Computed values

RuGe (Pm$\bar{3}$m) by DFT (r2SCAN) => cell volume per atom 13.6 Å3/atom